Relaxed structures from a DFT study of these cases:
- an O vacancy with added S near the interface of SiO2 on the polar faces of 4H-SiC
- an O vacancy near the interface of SiO2 on the polar faces of 4H-SiC

They can include metastable forms and reference structures, such as a clean host or a free molecule. Learned potentials proposed many of the starting structures, and made any amorphous part.

A periodic cell (C91H8O62SSi120, charge -2), relaxed in r2SCAN:
282
Lattice="11.0972 0 0 -0.4268 11.089 0 -0.8096 0.6209 25.9901" pbc="T T T"
C 4.064 4.638 0.498
C 4.935 1.638 0.634
C 3.176 7.629 0.628
C 7.967 1.048 0.732
C 0.979 5.302 0.73
C 6.167 6.861 0.694
C 8.284 9.025 0.7
C 10.857 0.105 0.759
C 1.896 2.383 0.75
C 10.019 3.056 0.776
C 7.036 3.891 0.77
C 9.184 6.064 0.813
C 0.188 8.286 0.8
C 5.309 9.815 0.778
C 2.322 10.563 0.755
Si 3.635 2.899 1.235
Si 2.766 5.854 1.177
Si 6.593 2.178 1.346
Si 5.737 5.126 1.3
Si 4.885 8.082 1.339
Si 1.899 8.819 1.342
Si 7.04 10.32 1.276
Si 1.461 0.665 1.382
Si 0.612 3.571 1.385
Si 8.74 4.314 1.384
Si -0.223 6.583 1.438
Si 7.858 7.32 1.356
Si 9.988 9.496 1.381
Si 4.038 11.045 1.357
Si 9.646 1.363 1.493
C 2.755 5.829 3.123
C 6.592 2.138 3.227
C 3.619 2.886 3.162
C 5.729 5.1 3.194
C 7.877 7.305 3.234
C 4.88 8.062 3.215
C 1.908 8.79 3.227
C 7.037 10.294 3.188
C 4.038 11.027 3.233
C 1.472 0.653 3.258
C 9.602 1.378 3.325
C 0.62 3.598 3.256
C 8.737 4.341 3.256
C -0.222 6.562 3.285
C 10.002 9.511 3.259
Si 5.31 3.369 3.832
Si 2.337 4.109 3.821
Si 4.449 6.327 3.815
Si 1.498 7.051 3.849
Si 6.59 8.556 3.833
Si 6.176 0.41 3.855
Si 3.184 1.161 3.854
Si 0.21 1.88 3.905
Si 8.296 2.611 3.887
Si 10.448 4.827 3.886
Si 7.437 5.576 3.852
Si 9.582 7.789 3.884
Si 3.61 9.292 3.861
Si 0.623 10.01 3.876
Si 8.723 10.74 3.891
C 6.165 0.381 5.749
C 5.307 3.343 5.739
C 2.34 4.087 5.733
C 7.438 5.559 5.743
C 4.448 6.304 5.724
C 1.489 7.036 5.743
C 6.587 8.526 5.735
C 3.181 1.133 5.757
C 0.196 1.862 5.787
C 8.293 2.597 5.766
C 10.438 4.814 5.766
C 9.58 7.771 5.768
C 3.604 9.264 5.754
C 0.619 9.993 5.77
C 8.721 10.72 5.774
Si 1.478 0.635 6.397
Si 9.575 1.362 6.382
Si 6.583 2.103 6.375
Si 3.608 2.856 6.382
Si 0.637 3.594 6.379
Si 8.723 4.326 6.369
Si 5.727 5.075 6.358
Si 2.757 5.808 6.379
Si -0.218 6.542 6.37
Si 7.86 7.29 6.361
Si 4.881 8.029 6.367
Si 1.906 8.761 6.383
Si 10.008 9.497 6.391
Si 7.011 10.244 6.39
Si 4.033 10.988 6.384
C 5.727 5.084 8.247
C -0.213 6.553 8.25
C 7.863 7.3 8.241
C 1.476 0.645 8.288
C 9.576 1.366 8.259
C 6.58 2.101 8.261
C 3.612 2.861 8.287
C 0.643 3.601 8.261
C 8.73 4.328 8.251
C 2.759 5.813 8.283
C 4.886 8.034 8.266
C 1.907 8.765 8.277
C 10.012 9.509 8.277
C 7.015 10.25 8.284
C 4.032 10.994 8.284
Si 6.994 3.833 8.842
Si 9.164 6.082 8.834
Si 7.873 0.892 8.91
Si 4.881 1.626 8.935
Si 1.91 2.375 8.923
Si 10.038 3.083 8.856
Si 4.036 4.584 8.922
Si 1.054 5.32 8.913
Si 6.164 6.804 8.892
Si 3.189 7.538 8.917
Si 0.198 8.275 8.899
Si 8.3 9.017 8.896
Si 5.308 9.755 8.913
Si 2.325 10.495 8.905
Si -0.665 11.239 8.905
C 10.053 3.077 10.721
C 6.992 3.831 10.699
C 9.167 6.091 10.688
C 7.88 0.902 10.825
C 1.912 2.389 10.834
C 4.042 4.591 10.832
C 1.058 5.321 10.83
C 6.172 6.806 10.796
C 3.195 7.547 10.829
C 0.195 8.271 10.79
C 8.305 9.018 10.785
C 5.31 9.758 10.819
C 2.316 10.499 10.791
C -0.668 11.248 10.797
C 4.88 1.627 10.861
Si 8.736 4.331 11.127
Si 1.469 0.652 11.408
Si 6.601 2.146 11.446
Si 5.774 5.065 11.409
Si -0.256 6.538 11.409
Si 7.893 7.273 11.395
Si 1.892 8.774 11.416
Si 10.016 9.515 11.396
Si 7.031 10.246 11.416
Si 4.007 10.97 11.445
Si 9.594 1.403 11.453
Si 3.608 2.88 11.501
Si 0.605 3.596 11.467
Si 2.771 5.821 11.466
Si 4.905 8.032 11.47
C 8.738 4.301 12.856
C 1.472 0.642 13.271
C 5.817 5.042 13.298
C -0.281 6.5 13.315
C 7.912 7.234 13.292
C 1.867 8.758 13.295
C 10.017 9.525 13.273
C 7.038 10.229 13.295
C 3.995 10.942 13.345
C 9.583 1.419 13.432
C 6.62 2.146 13.396
C 0.567 3.595 13.429
C 2.787 5.828 13.382
C 4.92 8.015 13.427
C 3.579 2.891 13.474
Si 7.637 5.407 13.828
Si 6.172 0.38 13.868
Si 8.359 2.834 13.917
Si 10.2 4.763 13.878
Si 1.42 7.038 13.917
Si 9.605 7.782 13.859
Si 0.615 10.012 13.89
Si 8.729 10.744 13.925
Si 3.158 1.117 13.952
Si 0.22 1.842 13.985
Si 5.343 3.372 13.97
Si 4.559 6.258 13.957
Si 6.67 8.483 13.96
Si 3.544 9.173 14.025
Si 2.246 4.169 14.063
C 8.723 4.367 15.18
H 1.267 7.097 15.37
O 9.57 7.922 15.505
O 0.666 10.187 15.545
O 2.934 1.024 15.591
O 5.5 3.553 15.618
O 4.791 6.09 15.602
O 7.022 8.466 15.593
O 3.236 8.839 15.629
O 8.73 10.479 15.562
O 0.403 1.629 15.662
O 2.012 4.482 15.692
S 5.338 10.944 15.845
Si 8.489 8.967 16.129
Si 1.519 0.527 16.217
H 8.707 4.414 16.267
Si 5.175 4.825 16.559
H 10.432 1.795 17.083
Si 2.416 5.128 17.13
Si 3.102 8.275 17.142
O 2.543 6.744 17.198
O 7.512 1.883 17.411
Si 6.282 0.854 17.533
O 3.868 4.496 17.463
O 6.248 5.151 17.732
O 8.675 8.974 17.716
O 4.59 8.411 17.772
O 1.226 11.499 17.826
O 4.965 1.686 17.99
O 10.096 1.653 17.983
O 2.089 9.106 18.112
O 1.478 4.602 18.348
Si 8.699 2.267 18.447
O 6.14 10.626 18.469
O 8.787 3.883 18.597
O 8.921 6.569 18.792
Si 5.537 9.153 18.843
Si 8.335 8.067 19.001
Si 1.457 10.338 18.958
O 6.726 8.109 19.174
Si 5.823 5.097 19.337
Si 4.476 2.316 19.392
O 2.89 2.604 19.41
Si 8.676 5.169 19.575
O 0.024 10.041 19.64
Si 1.807 3.759 19.704
H 4.83 6.11 19.68
O 8.228 1.566 19.828
O 5.305 3.63 19.769
O 0.428 3.104 20.246
O 7.187 5.289 20.191
O 4.66 9.456 20.153
O 2.427 10.707 20.229
O 8.983 8.713 20.317
O 4.871 1.179 20.464
O 9.737 4.979 20.771
Si 10.08 9.768 20.847
Si 3.962 10.76 20.801
O 2.39 4.716 20.902
Si 8.675 1.239 21.341
Si -0.571 3.701 21.389
O 9.299 11.091 21.356
O 9.476 2.569 21.821
O 1.031 6.758 21.765
O -0.241 9.075 22.086
O 7.329 0.941 22.208
Si 1.64 5.319 22.213
O 4.487 10.663 22.33
O 0.401 4.292 22.561
Si 0.175 7.688 22.783
Si 5.617 11.55 23.112
O 9.949 6.841 23.215
O 2.541 5.588 23.519
O 5.233 1.627 23.837
O 8.862 4.468 24.084
O 1.13 7.953 24.06
O 4.049 3.716 24.191
O 2.624 1.578 24.345
O 9.775 2.032 24.326
O 5.09 5.994 24.303
O 3.933 8.178 24.268
O 6.664 8.273 24.26
O 2.395 10.122 24.328
O 8.713 10.38 24.319
O 6.18 10.69 24.336
O 0.006 11.237 24.328
Si 9.591 5.895 24.479
Si 3.679 5.198 24.621
Si 4.06 2.228 24.756
Si 5.324 7.518 24.826
Si 2.445 8.571 24.784
Si 7.323 9.679 24.848
Si 1.504 11.321 24.911
Si 9.641 11.624 24.898
Si 8.807 3.133 25.05
O 7.45 2.161 25.314
O -0.089 5.693 25.28
O 8.532 6.768 25.348
H 1.005 3.017 25.645
H 6.262 4.499 25.666
H -0.644 8.859 25.696
H 4.463 10.445 25.677

A periodic cell (C91H8O62SSi120, charge +3, net moment 1 μB), relaxed in r2SCAN:
282
Lattice="11.0972 0 0 -0.4268 11.089 0 -0.8096 0.6209 25.9901" pbc="T T T"
C 4.055 4.63 0.502
C 4.926 1.631 0.638
C 3.175 7.618 0.618
C 7.966 1.033 0.711
C 1.886 2.375 0.746
C 0.957 5.279 0.694
C 6.169 6.851 0.689
C 8.286 9.016 0.692
C 2.321 10.554 0.746
C 10.855 0.099 0.752
C 10.012 3.035 0.771
C 7.027 3.876 0.762
C 9.196 6.039 0.78
C 0.192 8.281 0.79
C 5.305 9.807 0.769
Si 3.622 2.895 1.228
Si 2.759 5.861 1.169
Si 6.585 2.164 1.335
Si 5.734 5.124 1.287
Si 4.879 8.081 1.324
Si 1.904 8.82 1.335
Si 7.03 10.316 1.254
Si 4.031 11.039 1.349
Si 1.459 0.652 1.368
Si 0.594 3.56 1.378
Si 8.731 4.293 1.38
Si -0.221 6.605 1.442
Si 7.848 7.333 1.352
Si 9.983 9.497 1.371
Si 9.633 1.351 1.485
C 2.748 5.83 3.118
C 6.598 2.134 3.222
C 3.62 2.885 3.156
C 5.73 5.096 3.186
C 7.884 7.302 3.226
C 4.882 8.057 3.207
C 1.909 8.793 3.223
C 7.039 10.297 3.178
C 4.038 11.022 3.231
C 1.472 0.656 3.25
C 9.605 1.374 3.32
C 0.619 3.597 3.252
C 8.737 4.342 3.25
C -0.22 6.557 3.279
C 10.006 9.507 3.251
Si 3.186 1.167 3.849
Si 5.308 3.373 3.835
Si 2.341 4.113 3.817
Si 7.436 5.578 3.85
Si 4.45 6.328 3.818
Si 1.503 7.066 3.85
Si 6.59 8.561 3.83
Si 6.171 0.415 3.853
Si 0.211 1.882 3.914
Si 8.298 2.617 3.882
Si 10.443 4.828 3.886
Si 9.582 7.798 3.889
Si 3.609 9.297 3.859
Si 0.623 10.018 3.875
Si 8.727 10.739 3.891
C 6.175 0.398 5.746
C 5.316 3.361 5.735
C 2.346 4.107 5.729
C 7.445 5.576 5.74
C 4.456 6.323 5.721
C 1.497 7.055 5.742
C 6.595 8.546 5.727
C 3.188 1.155 5.753
C 0.205 1.881 5.788
C 8.301 2.613 5.762
C 10.446 4.832 5.763
C 9.589 7.789 5.767
C 3.612 9.285 5.753
C 0.627 10.013 5.768
C 8.729 10.737 5.771
Si 1.488 0.65 6.399
Si 9.585 1.377 6.383
Si 6.591 2.117 6.373
Si 3.617 2.872 6.383
Si 0.644 3.609 6.381
Si 8.732 4.34 6.371
Si 5.734 5.089 6.359
Si 2.767 5.822 6.382
Si -0.211 6.557 6.372
Si 7.869 7.305 6.361
Si 4.889 8.044 6.367
Si 1.913 8.778 6.386
Si 10.019 9.514 6.396
Si 7.022 10.258 6.39
Si 4.043 11.006 6.385
C 8.734 4.337 8.249
C 5.729 5.092 8.243
C -0.208 6.561 8.248
C 7.866 7.309 8.236
C 1.482 0.653 8.289
C 9.581 1.373 8.257
C 6.585 2.108 8.256
C 3.616 2.868 8.284
C 0.648 3.61 8.262
C 2.763 5.822 8.28
C 4.89 8.041 8.261
C 1.911 8.775 8.276
C 10.017 9.517 8.278
C 7.019 10.259 8.281
C 4.038 11.001 8.282
Si 6.997 3.836 8.841
Si 9.17 6.091 8.833
Si 7.881 0.896 8.912
Si 4.888 1.631 8.937
Si 1.916 2.38 8.931
Si 10.045 3.086 8.859
Si 4.039 4.587 8.926
Si 1.06 5.325 8.921
Si 6.169 6.808 8.895
Si 3.195 7.543 8.921
Si 0.204 8.278 8.905
Si 8.306 9.02 8.898
Si 5.314 9.758 8.915
Si 2.335 10.499 8.91
Si -0.657 11.245 8.912
C 10.058 3.072 10.724
C 6.987 3.829 10.694
C 9.168 6.095 10.682
C 7.883 0.901 10.821
C 1.911 2.389 10.836
C 4.042 4.59 10.833
C 1.058 5.322 10.831
C 6.17 6.806 10.793
C 3.196 7.546 10.827
C 0.194 8.27 10.793
C 8.307 9.013 10.789
C 5.312 9.757 10.817
C 2.319 10.499 10.796
C -0.666 11.252 10.803
C 4.882 1.632 10.867
Si 8.73 4.338 11.119
Si 1.472 0.657 11.42
Si 6.609 2.146 11.447
Si 5.77 5.074 11.412
Si -0.256 6.541 11.419
Si 7.885 7.276 11.401
Si 1.891 8.776 11.429
Si 10.015 9.52 11.409
Si 7.029 10.25 11.414
Si 9.589 1.405 11.468
Si 3.6 2.886 11.517
Si 0.608 3.605 11.479
Si 2.767 5.826 11.48
Si 4.9 8.036 11.48
Si 4.015 10.974 11.452
C 8.752 4.305 12.843
C 1.477 0.652 13.274
C 5.825 5.048 13.292
C -0.278 6.507 13.321
C 7.916 7.234 13.296
C 1.868 8.766 13.296
C 10.02 9.528 13.277
C 7.048 10.228 13.29
C 9.591 1.424 13.443
C 6.631 2.156 13.395
C 0.572 3.604 13.427
C 2.792 5.838 13.385
C 4.924 8.022 13.427
C 3.992 10.948 13.363
C 3.585 2.9 13.479
Si 6.187 0.398 13.848
Si 7.64 5.409 13.828
Si 8.37 2.857 13.912
Si 10.201 4.771 13.881
Si 1.423 7.048 13.936
Si 9.604 7.79 13.884
Si 0.617 10.025 13.91
Si 8.738 10.752 13.946
Si 3.159 1.131 13.971
Si 0.233 1.856 14.017
Si 5.345 3.387 13.995
Si 4.561 6.264 13.976
Si 6.668 8.487 13.972
Si 2.244 4.185 14.085
Si 3.535 9.169 14.051
C 8.721 4.385 15.173
H 1.263 7.118 15.385
O 9.558 7.932 15.515
O 2.973 0.989 15.601
O 5.52 3.563 15.623
O 4.813 6.094 15.6
O 7.013 8.503 15.595
O 3.229 8.845 15.638
O 0.661 10.202 15.551
O 8.714 10.493 15.572
O 0.453 1.654 15.669
O 1.976 4.5 15.69
S 5.374 10.902 15.827
Si 1.538 0.527 16.25
Si 8.491 8.98 16.163
H 8.7 4.43 16.259
Si 5.173 4.83 16.582
H 10.475 1.861 17.146
Si 2.396 5.12 17.148
O 2.531 6.735 17.18
Si 3.086 8.264 17.165
O 7.506 1.862 17.391
O 3.849 4.476 17.436
Si 6.276 0.859 17.585
O 6.239 5.163 17.742
O 8.668 8.98 17.737
O 4.583 8.399 17.764
O 1.239 11.503 17.844
O 4.932 1.65 17.968
O 10.079 1.616 17.993
O 2.074 9.104 18.111
O 1.465 4.586 18.358
O 6.149 10.577 18.402
Si 8.691 2.258 18.451
O 8.779 3.873 18.573
O 8.922 6.557 18.776
Si 5.536 9.114 18.848
Si 8.337 8.047 19.018
Si 1.445 10.328 18.978
O 6.724 8.078 19.169
Si 4.462 2.301 19.388
O 2.882 2.589 19.406
Si 5.827 5.088 19.356
Si 8.679 5.158 19.562
O 0.005 10.039 19.636
O 5.317 3.602 19.733
Si 1.796 3.737 19.714
H 4.82 6.084 19.709
O 8.19 1.553 19.819
O 7.196 5.271 20.195
O 4.678 9.46 20.151
O 2.418 10.685 20.244
O 0.424 3.074 20.259
O 8.975 8.696 20.335
O 4.88 1.156 20.442
O 9.745 4.968 20.754
Si 10.064 9.769 20.844
Si 3.953 10.748 20.798
O 2.38 4.693 20.914
Si 8.657 1.235 21.331
Si -0.583 3.687 21.382
O 9.28 11.089 21.357
O 9.448 2.568 21.823
O 1.033 6.758 21.765
O -0.247 9.091 22.091
O 7.322 0.93 22.22
Si 1.618 5.308 22.206
O 4.461 10.661 22.336
O 0.37 4.296 22.572
Si 0.172 7.697 22.756
Si 5.608 11.531 23.097
O 9.94 6.846 23.201
O 2.512 5.578 23.534
O 5.246 1.601 23.872
O 8.827 4.464 24.099
O 1.11 7.951 24.064
O 4.053 3.707 24.206
O 9.781 2.025 24.324
O 5.09 5.974 24.317
O 3.937 8.165 24.265
O 6.693 8.232 24.277
O 2.413 10.116 24.338
O 8.717 10.361 24.326
O 6.165 10.656 24.331
O 0.006 11.215 24.326
O 2.615 1.579 24.356
Si 9.581 5.883 24.428
Si 3.668 5.189 24.593
Si 4.059 2.214 24.738
Si 2.442 8.557 24.748
Si 5.327 7.503 24.8
Si 7.322 9.664 24.82
Si 1.506 11.31 24.886
Si 9.642 11.61 24.87
Si 8.803 3.113 25.028
O 7.453 2.127 25.32
O -0.114 5.718 25.288
O 8.561 6.765 25.365
H 0.994 3.009 25.64
H 6.25 4.483 25.657
H -0.637 8.85 25.685
H 4.46 10.435 25.667

A periodic cell (C91H8O62SSi120, charge +4), relaxed in r2SCAN:
282
Lattice="11.0972 0 0 -0.4268 11.089 0 -0.8096 0.6209 25.9901" pbc="T T T"
C 4.052 4.629 0.499
C 4.924 1.63 0.634
C 3.174 7.618 0.612
C 10.855 0.098 0.746
C 7.969 1.034 0.698
C 1.884 2.376 0.741
C 0.951 5.273 0.678
C 6.17 6.85 0.685
C 8.287 9.018 0.688
C 2.32 10.556 0.74
C 10.009 3.033 0.763
C 7.023 3.873 0.757
C 9.203 6.034 0.765
C 0.194 8.282 0.783
C 5.303 9.807 0.764
Si 3.619 2.898 1.226
Si 2.759 5.868 1.168
Si 6.577 2.165 1.334
Si 5.729 5.127 1.286
Si 4.876 8.084 1.321
Si 1.905 8.825 1.333
Si 7.024 10.318 1.251
Si 4.027 11.041 1.347
Si 1.457 0.654 1.365
Si 0.587 3.558 1.376
Si 8.726 4.292 1.378
Si -0.224 6.616 1.445
Si 7.841 7.342 1.353
Si 9.98 9.501 1.371
Si 9.632 1.352 1.484
C 2.745 5.83 3.114
C 1.471 0.657 3.247
C 6.599 2.132 3.218
C 3.619 2.885 3.153
C 0.618 3.597 3.248
C 8.735 4.342 3.246
C 5.728 5.096 3.183
C 7.885 7.3 3.222
C 4.881 8.056 3.203
C 1.908 8.794 3.22
C 10.006 9.507 3.248
C 7.04 10.297 3.173
C 4.038 11.021 3.228
C 9.604 1.374 3.317
C -0.22 6.557 3.275
Si 3.184 1.167 3.849
Si 5.305 3.373 3.834
Si 2.339 4.113 3.816
Si 4.448 6.329 3.818
Si 6.587 8.563 3.83
Si 6.168 0.415 3.854
Si 0.21 1.882 3.914
Si 8.297 2.618 3.882
Si 10.441 4.828 3.885
Si 7.434 5.578 3.85
Si 1.503 7.069 3.851
Si 9.58 7.802 3.891
Si 3.607 9.298 3.859
Si 0.622 10.02 3.875
Si 8.726 10.741 3.891
C 6.174 0.398 5.744
C 5.315 3.361 5.733
C 2.344 4.108 5.727
C 7.443 5.577 5.738
C 4.454 6.324 5.718
C 1.495 7.056 5.74
C 6.593 8.546 5.724
C 3.187 1.155 5.75
C 0.204 1.882 5.787
C 8.299 2.615 5.761
C 10.444 4.833 5.762
C 9.588 7.79 5.766
C 3.611 9.285 5.75
C 0.627 10.014 5.767
C 8.728 10.738 5.77
Si 1.487 0.651 6.399
Si 9.585 1.379 6.383
Si 6.59 2.118 6.373
Si 3.615 2.872 6.382
Si 0.642 3.61 6.381
Si 8.73 4.341 6.37
Si 5.732 5.089 6.358
Si 2.765 5.822 6.381
Si -0.212 6.558 6.372
Si 7.868 7.306 6.36
Si 4.888 8.045 6.366
Si 1.912 8.778 6.386
Si 10.018 9.515 6.395
Si 7.021 10.259 6.389
Si 4.041 11.006 6.384
C 8.733 4.338 8.249
C 5.728 5.092 8.242
C -0.208 6.561 8.247
C 7.865 7.31 8.234
C 1.481 0.654 8.289
C 9.581 1.374 8.258
C 6.584 2.107 8.255
C 3.615 2.868 8.283
C 0.647 3.61 8.264
C 2.762 5.823 8.279
C 4.89 8.042 8.259
C 1.91 8.775 8.274
C 10.017 9.518 8.277
C 7.019 10.259 8.279
C 4.038 11.001 8.28
Si 6.995 3.836 8.839
Si 9.168 6.093 8.83
Si 7.88 0.896 8.912
Si 4.887 1.631 8.936
Si 1.916 2.38 8.931
Si 10.043 3.088 8.86
Si 4.037 4.587 8.924
Si 1.06 5.326 8.921
Si 6.168 6.808 8.892
Si 3.195 7.543 8.92
Si 0.204 8.278 8.903
Si 8.306 9.021 8.896
Si 5.314 9.758 8.913
Si 2.335 10.498 8.908
Si -0.656 11.245 8.912
C 10.058 3.072 10.731
C 6.985 3.829 10.693
C 9.168 6.096 10.68
C 7.882 0.901 10.821
C 1.91 2.391 10.837
C 4.04 4.591 10.832
C 1.058 5.323 10.832
C 6.169 6.807 10.79
C 3.195 7.547 10.827
C 0.193 8.27 10.791
C 8.306 9.014 10.787
C 5.311 9.758 10.814
C 2.317 10.499 10.792
C -0.667 11.254 10.803
C 4.88 1.633 10.866
Si 8.72 4.346 11.116
Si 1.471 0.659 11.422
Si 5.766 5.077 11.411
Si -0.257 6.543 11.421
Si 7.881 7.28 11.4
Si 1.889 8.779 11.431
Si 10.013 9.522 11.41
Si 7.026 10.253 11.418
Si 9.586 1.405 11.475
Si 6.607 2.146 11.452
Si 3.601 2.888 11.521
Si 0.608 3.608 11.485
Si 2.766 5.829 11.484
Si 4.899 8.04 11.481
Si 4.013 10.975 11.455
C 8.765 4.291 12.843
C 1.48 0.651 13.274
C 5.831 5.045 13.289
C -0.274 6.503 13.32
C 7.923 7.226 13.292
C 1.87 8.764 13.296
C 10.024 9.523 13.276
C 7.05 10.224 13.289
C 9.593 1.419 13.445
C 6.633 2.152 13.396
C 0.577 3.603 13.429
C 2.797 5.837 13.387
C 4.929 8.021 13.425
C 3.991 10.947 13.356
C 3.589 2.901 13.481
Si 7.638 5.411 13.833
Si 6.18 0.398 13.876
Si 8.367 2.854 13.92
Si 10.204 4.772 13.888
Si 1.424 7.05 13.944
Si 9.606 7.789 13.89
Si 0.618 10.027 13.917
Si 3.163 1.132 13.979
Si 0.234 1.857 14.027
Si 5.347 3.387 14.004
Si 4.562 6.266 13.984
Si 6.669 8.491 13.979
Si 8.736 10.75 13.955
Si 2.245 4.187 14.096
Si 3.537 9.176 14.062
C 8.716 4.39 15.17
H 1.261 7.118 15.392
O 9.566 7.928 15.518
O 2.969 0.993 15.604
O 5.53 3.568 15.625
O 4.821 6.093 15.601
O 7.026 8.482 15.592
O 3.225 8.836 15.638
O 0.661 10.204 15.553
O 8.721 10.484 15.574
O 0.453 1.654 15.672
O 1.97 4.504 15.694
S 5.384 10.895 15.835
Si 8.495 8.973 16.172
Si 1.539 0.528 16.259
H 8.692 4.442 16.256
Si 5.176 4.831 16.592
H 10.491 1.874 17.173
Si 2.395 5.121 17.158
O 2.533 6.734 17.18
Si 3.088 8.264 17.174
O 7.521 1.852 17.384
O 3.848 4.472 17.433
Si 6.288 0.848 17.584
O 6.24 5.165 17.75
O 8.668 8.977 17.743
O 4.587 8.401 17.764
O 1.239 11.505 17.85
O 10.088 1.615 18.012
O 4.951 1.652 17.973
O 2.074 9.106 18.112
O 1.467 4.582 18.364
O 6.151 10.577 18.424
Si 8.693 2.258 18.452
O 8.78 3.874 18.563
O 8.925 6.557 18.775
Si 5.537 9.113 18.856
Si 8.335 8.043 19.025
Si 1.443 10.327 18.983
O 6.723 8.073 19.175
Si 4.473 2.297 19.391
O 2.892 2.587 19.404
Si 5.832 5.086 19.368
Si 8.684 5.155 19.558
O 0 10.039 19.633
O 5.322 3.6 19.742
Si 1.804 3.728 19.718
H 4.825 6.082 19.721
O 8.184 1.562 19.821
O 7.205 5.269 20.201
O 4.668 9.449 20.156
O 0.435 3.063 20.268
O 8.974 8.693 20.341
O 2.413 10.683 20.25
O 4.88 1.151 20.449
O 9.754 4.963 20.746
Si 10.061 9.772 20.841
Si 3.95 10.742 20.798
O 2.384 4.688 20.919
Si 8.656 1.238 21.329
Si -0.579 3.683 21.379
O 9.276 11.09 21.358
O 9.449 2.568 21.827
O 1.036 6.76 21.761
O -0.245 9.099 22.091
O 7.324 0.932 22.225
Si 1.617 5.308 22.201
O 4.459 10.654 22.339
O 0.366 4.302 22.576
Si 0.174 7.704 22.744
Si 5.606 11.527 23.09
O 9.939 6.851 23.191
O 2.506 5.581 23.537
O 5.247 1.594 23.875
O 8.82 4.465 24.095
O 1.106 7.954 24.061
O 4.057 3.707 24.205
O 9.774 2.02 24.322
O 5.092 5.972 24.316
O 3.939 8.165 24.262
O 6.701 8.225 24.279
O 2.418 10.118 24.337
O 8.72 10.354 24.324
O 6.163 10.653 24.33
O 0.006 11.213 24.322
O 2.61 1.584 24.354
Si 9.578 5.882 24.405
Si 3.667 5.19 24.583
Si 4.058 2.214 24.729
Si 2.442 8.557 24.737
Si 5.327 7.502 24.791
Si 7.322 9.663 24.811
Si 1.506 11.312 24.876
Si 9.642 11.605 24.86
Si 8.8 3.111 25.018
O 7.446 2.125 25.318
O -0.123 5.734 25.286
O 8.569 6.763 25.363
H 0.993 3.01 25.635
H 6.246 4.479 25.652
H -0.635 8.85 25.679
H 4.459 10.436 25.661
